Computed values

gas-phase dissociation AlMe(PH3) → AlMe + PH3 | PBE0-D3(BJ)//ωB97X-D3(BJ) (remark: not checked against measurements) | energy required to break the bond at T = 0 K: 0.17 eV
the gas-phase dissociation Ru(allyl)Br(CO)2 → Ru(allyl)Br(CO) + CO | r2SCAN-D4//ωB97X-D3(BJ) (remark: not checked against measurements) | energy required to break the bond at T = 0 K: 1.41 eV
splitting of a free TiH4 molecule into neutral TiH3 and H fragments | ωB97M-V//ωB97X-D3(BJ) (remark: not checked against measurements) | energy required to break the bond at T = 0 K: 2.26 eV
the gas-phase dissociation Si(SiMe3)F2 → Si(SiMe3)F + F | CCSD(T)//ωB97X-D3(BJ) (remark: not checked against measurements) | energy required to break the bond at T = 0 K: 5.55 eV
vapor-phase GeH2(OH2) splitting into neutral GeH2 and H2O fragments | ωB97M-V//ωB97X-D3(BJ) (remark: not checked against measurements) | energy required to break the bond at T = 0 K: 0.48 eV
the gas-phase dissociation HfCp2(OMe) → HfCp(OMe) + Cp | r2SCAN-D4//ωB97X-D3(BJ) (remark: not checked against measurements) | energy required to break the bond at T = 0 K: 4.37 eV
gas-phase dissociation GeH2Et → GeHEt + H | ωB97M-V//ωB97X-D3(BJ) (remark: not checked against measurements) | energy required to break the bond at T = 0 K: 2.31 eV
unimolecular decomposition of Si2Br6 to 2 SiBr3 in the gas phase, parent molecule: hexabromodisilane | PBE0-D3(BJ)//ωB97X-D3(BJ) (remark: not checked against measurements) | energy required to break the bond at T = 0 K: 3.04 eV
gas-phase dissociation Cu(NH2)(acac) → Cu(NH2) + acac, acac: acetylacetonato | PBE0-D3(BJ)//ωB97X-D3(BJ) (remark: not checked against measurements) | energy required to break the bond at T = 0 K: 3.32 eV
splitting of a free RuI2(CO) molecule into neutral RuI(CO) and I fragments | PBE0-D3(BJ)//ωB97X-D3(BJ) (remark: not checked against measurements; a ground state's spin is unsure) | energy required to break the bond at T = 0 K: 2.52 eV
gas-phase dissociation GaMe3(SMe2) → GaMe3 + Me2S | PBE0-D3(BJ)//ωB97X-D3(BJ) (remark: not checked against measurements) | energy required to break the bond at T = 0 K: 0.58 eV
Re(NH2)(g) dissociating to Re(g) and NH2(g) | CCSD(T)//ωB97X-D3(BJ) (remark: not checked against measurements) | energy required to break the bond at T = 0 K: 2.49 eV